According to HISS, As substituting for Ga in zinc-blende GaN (1 out of 16) has a calculated width of the largest electronic gap close to E_F of 2.165 eV and a calculated HOMO-LUMO gap of 1.758 eV. In experiments on undoped GaN (zincblende, F-43m), the band gap is 3.3 eV (0 K, direct).